We ran DFT-PBEsol on a Cl_F center (next to 2 Cd) in CdMgRb2F6 [P4/mmm] (1 in every 18 substituted) and found that its substitution energy is 2.36 eV.
When a neutral C_Al center in AlTaHf2C3 [R3m] (calculated in a cell of 28 atoms) is calculated with hybrid DFT (HSE06), the density of states within about 0.4 eV of the Fermi level is 0.214 states/eV per atom.